formula  space group  functional  result  measured
GaBiO₄  Cmmm  r2SCAN  bulk elastic modulus 184 GPa  -
AgAlS₂  R-3m  DD-r²SCANH  calculated minimum direct energy gap 3.488 eV  AgAlS2 (chalcopyrite, I-42d): band gap 3.13 eV